Simulation summary

Within r2SCAN with HSE06 band edges, a Sb_Sn center in SnBaF6 (R-3, No. 148) is found to have a 0–0 transition energy for hole capture starting from charge state -1 of 5.47 eV, a lattice relaxation energy for hole capture by the -1 charge state of 1.85 eV, an average phonon energy for hole capture in charge state -1 of 48 meV, a Huang–Rhys factor S (lower bound, hole capture, q = -1) of 38.6, a classical NMP hole-capture barrier (initial charge state -1) of 1.77 eV and an Eem (radiative h⁺ capture, initial charge -1) of 3.62 eV.
Within r2SCAN with HSE06 band edges, a Si_As center in Ca3Ge2As4 (P21/c, No. 14) (Wyck. 4e, frac. coords [0.49, 0.2, 0.77]) is found to have a zero-phonon transition energy for electron capture by the q = 0 defect of 0.95 eV, a relaxation energy for electron capture in charge state 0 of 0.23 eV, an average vibrational quantum for electron capture by a centre of charge 0 of 24 meV, a Huang–Rhys factor (lower bound) for electron capture in the 0 charge state of 9.8, a classical NMP barrier (e⁻ capture, initial charge state 0) of 0.55 eV and a free-to-bound emission peak (radiative electron capture, initial q = 0) of 0.72 eV.
The Be_C–C_i complex in C (Fd-3m, No. 227) was studied in hybrid DFT (HSE06) (remark: Be_C–C_i(+2) has rearranged away from the named sites), where its metastable (+1/+2) double donor level above the valence band equals 2.81 eV and its metastable (+1/+2) double donor level below the conduction band equals 2.50 eV.
A chemically disordered alloy of Gd2MoTiO7 (I41/a, No. 88) was studied in r2SCAN+U, where its volume equals 12.4 A^3/atom.
An O_F center in ordered Sr0.5Ca0.5F2 (R-3m, No. 166) (direct coordinates 0 0 0.38, Wyckoff symbol 6c) was studied in hybrid DFT (HSE06), where its (+1/+2) double donor level above the valence band equals 0.62 eV, its (+1/+2) double donor level below the conduction band equals 8.42 eV, its (0/+1) donor level above the valence band equals 2.22 eV, its (0/+1) donor level below the conduction band equals 6.82 eV, its (-1/0) acceptor level above the valence band equals 4.14 eV and its (-1/0) acceptor level below the conduction band equals 4.90 eV.
A Sc_i center in 2H-ScCuO2 (at the defect's most favorable μ limit) was studied in r2SCAN with HSE06 band edges (remark: further charges may be stable), where its formation energy for EF in the middle of the band gap equals 7.34 eV.
Within r2SCAN with HSE06 band edges, a V_K center in K2GeF6 (P-3m1, No. 164) (at the defect's most favorable μ limit) (remark: further charges may be stable) is found to have an energy of formation for net charge 0 with the electron chemical potential at the VBM of 0.86 eV and an energy of formation for net charge -1 with the electron chemical potential at the VBM of 3.40 eV.
Within r2SCAN+rVV10 with HSE06 band edges, interstitial Au in Na2AuSb (Cmcm) (in the growth that favours it most) is found to have a formation energy for EF in the middle of the band gap of 0.72 eV.
A Sb_i center in stibiocolumbite (NbSbO4) was studied in hybrid DFT (HSE06), where its (+3/+5) transition level above the valence band equals 1.41 eV, its (+3/+5) transition level below the conduction band equals 2.31 eV, its (+1/+3) transition level above the valence band equals 3.06 eV and its (+1/+3) transition level below the conduction band equals 0.66 eV.
Al18Mo2Mg3 (100) (Fd-3m, No. 227) (terminated by 4 Al, with Al beneath and, on the other side, terminated by 2 Al, with MgAl4 beneath) was studied in DFT (r2SCAN), where its mean surface energy γ equals 1.19 J m-2 and its isotropic part of the mean tensile surface stress equals 2.4 N/m.
A V_In center in ordered In0.5Al0.5As (R3m, No. 160) (at the defect's most favorable μ limit) was studied in r2SCAN+rVV10 with HSE06 band edges (remark: further charges may be stable), where its formation energy for EF in the middle of the band gap equals 2.50 eV.
The Zn_Ga–V_In complex in ZnGaInO4 (P2/m, No. 10) (ordered alloy phase) was studied in hybrid DFT (HSE06) (remark: Zn_Ga–v_In(+1) can rearrange into a lower defect; the host may rearrange around Zn_Ga–v_In(+1); a lower state of Zn_Ga–v_In(+1) may be missing; Zn_Ga–v_In(0) can rearrange into a lower defect; the host may rearrange around Zn_Ga–v_In(0); Zn_Ga–v_In can rearrange into a lower defect), where its (0/+1) donor level above the valence band equals 0.45 eV and its (0/+1) donor level below the conduction band equals 2.53 eV.
Within r2SCAN with HSE06 band edges, a V_Zn center in TiZnLa2O6 (P21/c, No. 14) (at the defect's most favorable μ limit) (remark: further charges may be stable) is found to have a formation energy for EF in the middle of the band gap of 0.42 eV.
Within DFT (r2SCAN), a Li_Al center in sapphire (Al2O3) (remark: the host may rearrange around Li_Al(+2); the host may rearrange around Li_Al(+1)) is found to have a (+1/+2) double donor level above the valence band of -0.34 eV.
Within DFT (r2SCAN), the (110) surface of TiW4B6 (Cmmm) (ending in W over B and B and, on the other side, ending in B over W, B and Ti) is found to have a mean surface energy γ of 3.52 J m-2 and an isotropic part of the mean tensile surface stress of 4.8 N/m.
The Ag_Zn–V_Zn complex in cubic ZnS was studied in hybrid DFT (HSE06) (remark: the host may rearrange around Ag_Zn–v_Zn(0); Ag_Zn–v_Zn can rearrange into a lower defect), where its Eb for Ag_Zn⁰ + V_Zn⁰ → (Ag_Zn-V_Zn)⁰ (positive = bound) equals 0.58 eV.
A C_i center in rutile (TiO2) was studied in r2SCAN with HSE06 band edges, where its 0–0 transition energy for hole capture starting from charge state +3 equals 3.09 eV, its lattice relaxation energy for hole capture by the +3 charge state equals 0.77 eV, its average phonon energy for hole capture in charge state +3 equals 87 meV, its Huang–Rhys factor S (lower bound, hole capture, q = +3) equals 8.9, its classical NMP hole-capture barrier (initial charge state +3) equals 1.75 eV and its Eem (radiative h⁺ capture, initial charge +3) equals 2.32 eV.
Within r2SCAN with HSE06 band edges, interstitial O in Mg6ZrO8 (Fm-3m) (in the growth that favours it most) (remark: further charges may be stable; The perfect crystal gains by a distortion that a defect or a carrier set off in another calculation, so it is probably unstable at 0 K, and these numbers are for the undistorted form) is found to have an energy of formation for net charge 0 with the electron chemical potential at the VBM of 2.83 eV, an energy of formation for net charge -1 with the electron chemical potential at the VBM of 4.81 eV and an energy of formation for net charge -2 with the electron chemical potential at the VBM of 8.55 eV.
Within r2SCAN+rVV10, K2SnS6H6 (R-3, No. 148) is found to have a monolayer thickness t (top to bottom atomic plane) of 4.71 Å, a lattice strain on going from bulk to free-standing monolayer of 0.2 %, a bulk interlayer spacing of 5.55 Å and a shortest interlayer contact of 2.50 Å.
The S_O–H_i complex in monoclinic Ga2O3 was studied in hybrid DFT (HSE06), where its (+1/+3) transition level above the valence band equals 1.29 eV and its (+1/+3) transition level below the conduction band equals 2.90 eV.
Within r2SCAN with HSE06 band edges, WCoLa3O6S3 (P63/m, No. 176) (remark: only lower bounds) is found to have a p-type pinning level above the valence band edge of 0.15 eV and an EC − EF at the n-type dopability limit of 0.28 eV.
Within hybrid DFT (HSE06), N on O's site in DyBi2O4I (P4/mmm) (remark: 4f levels left out) is found to have a (+2/+3) triple donor level above the valence band of 0.35 eV and a (+2/+3) triple donor level below the conduction band of 1.82 eV.
Within hybrid DFT (HSE06), a Te_Sb center in stibioclaudetite (SbAsO3) (P21/c, No. 14) is found to have a (-1/+1) transition level above the valence band of 2.99 eV, a (-1/+1) transition level below the conduction band of 1.50 eV, a (-3/-1) transition level above the valence band of 3.59 eV and a (-3/-1) transition level below the conduction band of 0.91 eV.
Within r2SCAN with HSE06 band edges, a Bi_Y center in BiY3O7 (P-1, No. 2) (chemical potentials from equilibrium with the compound's decomposition products, position 2i, (x, y, z) = (0.46, 0.99, 0.25)) (remark: further charges may be stable) is found to have a formation energy for EF in the middle of the band gap of 0.36 eV.
PtSe (102) (P42/mmc, No. 131) (terminated by a half-occupied layer of Pt, with PtSe2 beneath, from the bulk band edges) was studied in hybrid DFT (HSE06), where its ionization potential equals 5.93 eV.
Within DFT (r2SCAN), Zn migration by the interstitial mechanism in BAs (F-43m) (zinc-blende, charge 0) (remark: In r2SCAN a form with the displaced host atom further from the guest, or the host further rearranged, lies up to 0.3 eV below the lowest compact form) is found to have a three-dimensional migration energy of 0.76 eV.
The (100) surface of Au4Al (P213) (ending in Au over Au, Au and Al) was studied in DFT (r2SCAN), where its perpendicular relaxation of the outermost gold atoms away from the slab's central plane equals -1.11 Å.
Within r2SCAN with HSE06 band edges, a V_O center in ordered Ga1.5Al0.5O3 (P-1, No. 2) (Wyckoff position 2i (0.23, 0.33, 0.39)) (remark: further charges may be stable) is found to have a 0–0 transition energy for hole capture starting from charge state 0 of 2.57 eV, a lattice relaxation energy for hole capture by the 0 charge state of 1.38 eV, an average phonon energy for hole capture in charge state 0 of 46 meV, a Huang–Rhys factor S (lower bound, hole capture, q = 0) of 30.4, a classical NMP hole-capture barrier (initial charge state 0) of 0.25 eV and an Eem (radiative h⁺ capture, initial charge 0) of 1.18 eV.
A V_Ge center in diopside-type MgCaGe2O6 (at the defect's most favorable μ limit) was studied in r2SCAN with HSE06 band edges, where its energy of formation for net charge -4 with the electron chemical potential at the VBM equals 17.71 eV.
Within r2SCAN with HSE06 band edges, a V_P center in Cd2GeSiP4 (I-4, No. 82) (at the defect's most favorable μ limit) is found to have an energy of formation for net charge -3 with the electron chemical potential at the VBM of 7.11 eV.
Within r2SCAN+rVV10 with HSE06 band edges, Cs on Tb's site in Cs3Tb2DyS6 (C2/m) (remark: further charges may be stable) is found to have a 300 K emission peak width (FWHM) for capture of a CBM electron by the -1 charge state of 0.39 eV.
Ga4As3N (111) (P-43m, No. 215) (terminated by a half-occupied layer of Ga, with As3N beneath) was studied in DFT (r2SCAN), where its work function equals 5.63 eV.